First-principles data

Crystal	System	Functional	Remark	Result
gas-phase formation of CoH(CO)3 and SiHCl2CH2CHCH2 from Co(CH2CHCH2)(CO)3 and SiH2Cl2 via ligand exchange	-	PW6B95-D3(BJ)//ωB97X-D3(BJ)	not checked against measurements	reaction enthalpy at 298 K 46.9 kJ/mol
gas-phase formation of AlH(C2H5)(CH3) and Zn(C2H5)(CH3) from AlH(CH3)2 and Zn(C2H5)2 via ligand exchange	-	r2SCAN-D4//ωB97X-D3(BJ)	not checked against measurements	reaction enthalpy at 298 K -1.7 kJ/mol
the gas-phase reaction Ge(NHMe)4 → GeH(NHMe)3 + HN=CH2	-	ωB97M-V//PBE0-D3(BJ)	not checked against measurements	reaction enthalpy at 298 K 128.2 kJ/mol; Gibbs energy of reaction at 298 K and 1 bar 79 kJ/mol; Gibbs energy of reaction at 500 K and 1 bar 44 kJ/mol; Gibbs energy of reaction at 700 K and 1 bar 10 kJ/mol
gas-phase formation of TaH(CH3)2Cl2 and AlH2(CH3) from Ta(CH3)3Cl2 and AlH3 via ligand exchange	-	PBE0-D3(BJ)//ωB97X-D3(BJ)	not checked against measurements	reaction enthalpy at 298 K -8.4 kJ/mol
gas-phase reaction AsI3 + NH3 → AsI2(NH2) + HI	-	r2SCAN-D4//PBE0-D3(BJ)	not checked against measurements	reaction enthalpy at 298 K 63.9 kJ/mol
the gas-phase reaction Ir(allyl)(C2H4)2 + NH3 → Ir(NH2)(C2H4)2 + propene	-	PBE0-D3(BJ)	not checked against measurements	reaction enthalpy at 298 K 109.3 kJ/mol; reaction entropy at 298 K and 1 bar 45 J/(mol K)
gas-phase oxidative addition Rh(MeCp) + HI → RhH(MeCp)I	-	PBE0-D3(BJ)//ωB97X-D3(BJ)	the same calculation in ωB97M-V missed its lab check on transition metals' reaction enthalpies	reaction enthalpy at 298 K -241.6 kJ/mol
gas-phase reaction IrCp(CO)2 → Ir(CO)2 + Cp	-	ωB97M(2)//PBE0-D3(BJ)	not checked against measurements; far from the other functionals; spin-orbit coupling is treated only roughly	reaction enthalpy at 298 K 431.5 kJ/mol
gas-phase reaction TiF3 → TiF2 + F	-	RPBE//PBE0-D3(BJ)	-	reaction enthalpy at 298 K 617.6 kJ/mol
gas-phase reaction of RhCl(CO) with SiH2Cl2 giving the oxidative-addition product Rh(SiH2Cl)Cl2(CO)	-	PW6B95-D3(BJ)//ωB97X-D3(BJ)	the same calculation in ωB97M-V missed its lab check on transition metals' reaction enthalpies	reaction enthalpy at 298 K -78.2 kJ/mol
gas-phase reaction of PtCl2(CO)2 with N2H4 giving the oxidative-addition product Pt(NH2)2Cl2(CO)2	-	r2SCAN-D4//ωB97X-D3(BJ)	the same calculation in ωB97M-V missed its lab check on transition metals' reaction enthalpies	reaction enthalpy at 298 K 55.9 kJ/mol
gas-phase reaction Al(MeCp)I2 → AlI2 + MeCp	-	RPBE//PBE0-D3(BJ)	not checked against measurements	reaction enthalpy at 298 K 237.5 kJ/mol
gas-phase reaction SiH3Me + HF → SiH3F + CH4	-	PBE0-D3(BJ)	-	reaction enthalpy at 298 K -117.2 kJ/mol; reaction entropy at 298 K and 1 bar -4 J/(mol K)
the gas-phase ligand exchange Rh(CH2CHCH2)3 + Al(CH3)2Cl → Rh(CH2CHCH2)2Cl + Al(CH2CHCH2)(CH3)2	-	r2SCAN-D4//ωB97X-D3(BJ)	not checked against measurements	reaction enthalpy at 298 K 108.7 kJ/mol
gas-phase reaction AsH3 + H2O → AsH2(OH) + H2	-	ωB97M(2)//PBE0-D3(BJ)	not checked against measurements	reaction enthalpy at 298 K 46.2 kJ/mol
gas-phase ligand exchange Ru(C2H5)Cp(CO)2 + SiCl4 → RuCpCl(CO)2 + SiCl3CH2CH3	-	ωB97M-V//ωB97X-D3(BJ)	not checked against measurements	reaction enthalpy at 298 K -30.4 kJ/mol; Gibbs energy of reaction at 100 °C and 1 bar -39.0 kJ/mol; Gibbs energy of reaction at 200 °C and 1 bar -41.0 kJ/mol; Gibbs energy of reaction at 300 °C and 1 bar -43.0 kJ/mol; Gibbs energy of reaction at 400 °C and 1 bar -44.9 kJ/mol
gas-phase abstraction Ir(MeCp)(cod) + H → Ir(cyclo[CH2CH2CHCHCH2CHCHCH])(MeCp) + H2	cod: 1,5-cyclooctadiene	PW6B95-D3(BJ)//ωB97X-D3(BJ)	the same calculation in ωB97M-V missed its lab check on transition metals' reaction enthalpies	reaction enthalpy at 298 K -55.9 kJ/mol
gas-phase reaction Al(N(CH3)2)2(Me-amd) → AlH(N(CH3)2)(Me-amd) + CH3NCH2	Me-amd: N,N'-dimethylacetamidinate	r2SCAN-D4//PBE0-D3(BJ)	not checked against measurements	reaction enthalpy at 298 K 168.7 kJ/mol
the gas-phase reaction Ge(NHtBu)4 → Ge(NH2)(NHtBu)3 + Me2C=CH2	-	r2SCAN-D4//PBE0-D3(BJ)	not checked against measurements	reaction enthalpy at 298 K 54.5 kJ/mol
gas-phase formation of MoClF5 and Al(CH3)2F from MoF6 and Al(CH3)2Cl via ligand exchange	-	CCSD(T)//ωB97X-D3(BJ)	not checked against measurements	reaction enthalpy at 298 K 0.3 kJ/mol
the gas-phase reaction AsH2(SMe) → AsH + MeSH	-	ωB97M-V//PBE0-D3(BJ)	not checked against measurements	reaction enthalpy at 298 K 166.3 kJ/mol; Gibbs energy of reaction at 298 K and 1 bar 122 kJ/mol; Gibbs energy of reaction at 500 K and 1 bar 92 kJ/mol; Gibbs energy of reaction at 700 K and 1 bar 63 kJ/mol
gas-phase reaction CH3NHCH2CH2N(CH3)CH3 → CH3N(CH3)CHCH2 + CH3NH2	-	RPBE//PBE0-D3(BJ)	not checked against measurements	reaction enthalpy at 298 K 3.5 kJ/mol
gas-phase reaction AlH(CH3)2 → AlH(CH3) + CH3	-	ωB97M(2)//PBE0-D3(BJ)	not checked against measurements	reaction enthalpy at 298 K 351.4 kJ/mol
gas-phase reaction POF3 → PF3 + O	-	r2SCAN-D4//PBE0-D3(BJ)	not checked against measurements	reaction enthalpy at 298 K 554.7 kJ/mol